First-principles data

Ga adatom on a free-standing 1H-WSe2 monolayer with two neighbouring V_Se2 column vacancies, top and bottom Se missing in each, where it lands / r2SCAN+rVV10 (remark: this method missed its lab check) / d⊥ from the sheet mid-plane: 2.66 Å